* AlBiLaO₆Sc (R3): DFT-r2SCAN (remark: doubtful: it includes the strain energy of another functional's geometry) energy of mixing from Bi2ScAlO6 and La2ScAlO6 in the R3 structure 9.947 meV/atom